Computed values

Compound  Space group  System  Functional  Result
NdIrSi3(100) slab  I4mm, no. 107  thickness t = 4.2 Å  PBEsol+SOC  density of states within about 0.2 eV of the Fermi level 1.270 states/eV per atom; largest spin moment on one atom 3.075 μB; largest orbital moment on one atom, in size 2.165 μB
La3RuIn  P6_3/mmc, no. 194  -  DFT (PBEsol)  density of states within about 0.2 eV of the Fermi level 0.696 states/eV per atom; shear modulus (Hill average) 26.65 GPa; Young's modulus (Hill average) 67.06 GPa; elastic constant C11 79.93 GPa; elastic constant C12 27.88 GPa; elastic constant C13 26.27 GPa